Calculated properties

- MnNa2GeS4 [I-42m, #121], -1.2% (110) biaxial strain: GGA-PBEsol lattice constant a 7.116 Å, lattice constant c 6.137 Å, density 3.226 g/cm³, mean distance to the nearest neighbour 2.444 Å, shortest distance from S to its first shell of neighbours 2.237 Å, longest distance from S to its first shell of neighbours 2.414 Å